{"compound": "TaNb2C3", "space_group": "P-3m1", "system": "(10-10) surface, 8.2 Å film", "method": "PET-MAD-S 1.6 (machine-learned potential)", "surface energy σ [J m⁻²]": 3.50}
{"compound": "(001) cubic Ni surface", "space_group": "Fm-3m", "system": "t_film = 10.4 Å", "method": "CHGNet 0.3.0 (machine-learned potential)", "surface energy σ [J m⁻²]": 1.95, "experiment": "Ni (Fm-3m): mean surface energy 1.81 J/m² (solid at melting point)"}
{"compound": "hexagonal CaZnCu4", "space_group": "P-6m2", "method": "MACE-MPA-0 (machine-learned potential)", "ΔE_f [eV per atom]": -0.15}
{"compound": "cubic Fe3Sn", "space_group": "Fm-3m", "method": "SevenNet-0 (machine-learned potential)", "elastic tensor component C11 [GPa]": 132.2, "elastic tensor component C12 [GPa]": 137.9, "elastic tensor component C44 [GPa]": 20.94}
{"compound": "orthorhombic ordered Cd0.8Hg0.2Se", "space_group": "Imm2", "method": "r2SCAN meta-GGA", "crystal density [g/cc]": 5.971, "avg. NN distance r_NN [Å]": 2.660, "a-axis lattice constant [Å]": 4.352, "lattice constant b [Å]": 21.74, "cell parameter along the c axis [Å]": 6.144, "average distance between Se and its 4 nearest neighbours [Å]": 2.663}
{"compound": "D019 Ti3In", "space_group": "P63/mmc", "method": "DFT (PBEsol)", "average volume per atom [Å³ per atom]": 17.4}
{"compound": "fluorite-type CoSi2", "space_group": "Fm-3m", "system": "neutral silicon monovacancy, simulation box of 24 atoms", "method": "DFT-LDA", "mean outward displacement of first-shell atoms from the defect site [Å]": -0.005, "maximum displacement of a host atom from its unrelaxed position [Å]": 0.008}
{"compound": "(001) cubic SnSe2 surface", "space_group": "Fd-3m", "system": "t_film = 8.3 Å", "method": "DFT (PBE)", "calculated E_gap [eV]": 0.36, "experiment": "bulk SnSe2 (CdI2 type, P-3m1): band gap 1.03 eV (single crystal, 77 K, indirect, forbidden transitions, phonon energy ignored, optical absorption edge)"}
{"compound": "monoclinic InGaAlAs3", "space_group": "Pm", "method": "DFT (PBEsol)", "direction-averaged hole mass m_h (harmonic mean) [m_e]": 0.085}
{"compound": "(001) fcc Ag surface", "system": "t_film = 8.2 Å", "method": "r2SCAN meta-GGA", "work function φ [eV]": 4.11, "experiment": "work function 4.64 eV (fcc, single crystal, (001) face)"}
{"compound": "tetragonal Si2GeC", "space_group": "P-4m2", "system": "neutral hydrogen in an interstitial position, 32 atoms per supercell, pure elements as reference", "method": "DFT (PBE)", "ΔE_f [eV]": 0.66}
{"compound": "GeSe", "system": "Sb substituting for Se in a sheet, 1 in 18", "method": "DFT (PBE)", "work function φ [eV]": 4.59}
{"compound": "(0001) hexagonal Rb3Sb surface", "space_group": "P63/mmc", "system": "t_film = 16.7 Å", "method": "HSE06@PBE", "calculated E_g^dir [eV]": 0.910, "experiment": "bulk Rb3Sb (β, Fm-3m): band gap 1.0 eV"}
{"compound": "trigonal InGa2Bi3", "space_group": "P3m1", "method": "DFT (PBEsol)", "DOS near E_F (about ±0.4 eV) [states/eV per atom]": 0.156}
{"compound": "orthorhombic CoB", "space_group": "Pnma", "method": "BLYP", "calculated E_gap [eV]": 0.00, "experiment": "band gap 0 eV (a metal, no gap)"}
{"compound": "hexagonal HfC", "space_group": "P63mc", "system": "nitrogen substitutional on carbon (site 2 of 2), sublattice concentration 1/16", "method": "r2SCAN meta-GGA", "remark": "doubtful", "total spin magnetic moment of the cell [μ_B]": 0.002, "highest spin moment of any atom [μ_B]": 0.000}